Computed values

r2SCAN run on RuSc2PbO6 in R3 finished: length of lattice vector a = 5.479 angstrom, c = 14.63 angstrom, volumetric mass density = 6.473 g/cm3, mean nearest-neighbour (NN) spacing = 2.062 angstrom, shortest Pb nearest-neighbour distance = 2.370 angstrom, distance from lead to the furthest atom in its first coordination sphere = 2.370 angstrom
SCAN run on Zr2ScMgC in P4/mmm finished: volume = 19 A^3/atom